Simulation summary

AM05 run on Ba2ZrTiO6 (space group Fm-3m, no. 225), ε_[110] = +1.5%, uniaxial finished: computed direct band gap = 2.269 eV
GW (G0W0@PBE) run on MgO (space group F-43m) finished: computed direct band gap = 5.610 eV; vs observed: MgO (Fm-3m): band gap = 7.7 eV (approximate)
rSCAN run on InBa2NbO6 (space group P4/mmm, no. 123) finished: computed direct band gap = 1.768 eV
PBE+D3(BJ) run on P2S3 (diphosphorus trisulfide) (space group Pnma, no. 62) finished: computed direct band gap = 0.848 eV